Calculated properties

quartz (SiO2) in P3_221, no. 154, Be_{Si} defect, charge -2, atom: Si with 4 O at 1.56 to 1.65 Å, 3.0 Å from the defect by r²SCAN ΔSCF (remark: such values missed their lab check; the frozen core may make Si's shifts 10 to 20% too large) => Si 2p core-level shift (CLS) referenced to the ideal bulk crystal -2.62 eV, initial-state component of the silicon 2p XPS chemical shift, referenced to the defect-free host -2.58 eV, screening contribution to the Si 2p binding-energy shift with respect to the pristine crystal -0.04 eV
nitrided SiO2 on Si(001), Si atom (bonded to 3 O at 1.60 to 1.63 Å and 1 Se at 2.22 Å; bonded to the added Se; 2.2 Å into the amorphous SiO2 from the interface) at an N dangling bond (backed by two Si) with Se in place of the N (charge 0; 2.1 Å into the amorphous SiO2 from the interface) in a stack by r²SCAN ΔSCF on HSE06 geometries (remark: atoms' shifts narrowly missed their lab check; one small model of the interface; the frozen core made Si's shifts 12% too large in test molecules; includes this model's interface dipole) => Si 2p binding energy shift with respect to the average in the interior of defect-free silicon 3.47 eV
SiO2/Si3N4 interface, Si atom (bonded to 1 N at 1.61 Å and 3 O at 1.62 to 1.83 Å; 1.7 Å from the defect's centre; 1.5 Å into the amorphous SiO2 from the interface) at an O vacancy (charge 0; 1.4 Å into the amorphous SiO2 from the interface) in a stack by PBEsol ΔSCF on HSE06 geometries (remark: atoms' shifts narrowly missed their lab check; one small model of the interface; atoms move off their sites; the frozen core made Si's shifts 12% too large in test molecules) => Si 2p chemical shift relative to the same atom in the absence of the defect -0.43 eV, initial-state component of the Si 2p CLS vs. the same atom in the defect-free cell -0.36 eV, Si 2p ΔBE, final-state part (with defect minus without, same atom) -0.07 eV
SiO2 on the polar faces of 4H-SiC, Si atom (bonded to 3 O at 1.61 to 1.64 Å and 1 C at 1.90 Å; 2.4 Å from the defect's centre; 1.2 Å into the amorphous SiO2 from the interface at the C face (000-1) of 4H-SiC) at interstitial C (charge -1; spin moment 1 μB; 1.8 Å into the amorphous SiO2 from the interface at the C face (000-1) of 4H-SiC) in a stack by PBEsol ΔSCF on HSE06 geometries (remark: atoms' shifts narrowly missed their lab check; one small model of the interface; the mean of any spin-split line; the frozen core made Si's shifts 12% too large in test molecules) => Si 2p chemical shift relative to the same atom in the absence of the defect -1.08 eV
Si-I, Ir_{i} defect, charge -1, atom: Si with 4 Si at 2.30 to 2.45 Å and 1 Ir at 2.37 Å, 2.4 Å from the defect by PBEsol ΔSCF on r²SCAN geometries (remark: such values missed their lab check; one k-point can split like atoms by about 0.3 eV; the frozen core may make Si's shifts 10 to 20% too large) => Si 2p core-level shift (CLS) referenced to the ideal bulk crystal -0.42 eV
Si4O5N2 on Si(001), Si atom (bonded to 2 O at 1.63 to 1.65 Å and 2 Si at 2.39 to 2.50 Å; 2.7 Å from the defect's centre; 0.5 Å into the Si from the interface) at interstitial H (charge -1; 0.7 Å into the Si from the interface) in a stack by r²SCAN ΔSCF on HSE06 geometries (remark: atoms' shifts narrowly missed their lab check; one small model of the interface; the frozen core made Si's shifts 12% too large in test molecules) => Si 2p binding energy shift with respect to the average in the interior of defect-free silicon 1.47 eV
bilayer of a-HfO2 on top of a-SiO2, Si atom (bonded to 4 O at 1.59 to 1.71 Å; 2.1 Å from the defect's centre; 1.6 Å into the amorphous SiO2 from the interface) at an O vacancy (charge +2; 0.3 Å into the amorphous HfO2 from the interface) in a stack by PBEsol ΔSCF on HSE06 geometries (remark: atoms' shifts narrowly missed their lab check; one small model of the interface; includes a wider rearrangement of the stack; atoms move off their sites; the frozen core made Si's shifts 12% too large in test molecules) => Si 2p chemical shift relative to the same atom in the absence of the defect 1.74 eV, initial-state component of the Si 2p CLS vs. the same atom in the defect-free cell 1.66 eV, Si 2p ΔBE, final-state part (with defect minus without, same atom) 0.08 eV
HfO2/SiO2 on Si(001), Si atom (bonded to 3 O at 1.62 to 1.67 Å and 1 Si at 2.51 Å; 1.4 Å from the defect's centre; 2.4 Å into the amorphous SiO2 from the Si/SiO2 interface at the channel's upper face) at an O vacancy (charge 0; 2.2 Å into the amorphous SiO2 from the Si/SiO2 interface at the channel's upper face) in a stack by r²SCAN ΔSCF on HSE06 geometries (remark: atoms' shifts narrowly missed their lab check; one small model of the interface; the frozen core made Si's shifts 12% too large in test molecules) => Si 2p chemical shift relative to the same atom in the absence of the defect -0.72 eV